First-principles data

amorphous InGaZnO4 (cooled at 270 K/ps), O atom (bonded to 1 In, 2 Ga and 1 Zn; 2.82 Å from the defect) at interstitial H (charge -1; as H on metal; nearest metals Ga at 1.6 Å, Zn at 2.5 Å, Zn at 2.8 Å, Ga at 3.1 Å and Ga at 3.2 Å) by LAK on r2SCAN geometries (remark: such values missed their lab check; a learned potential made the glass; usually not the lowest form at this charge) => C_Q (e²qQ/h) of ¹⁷O -1.72 MHz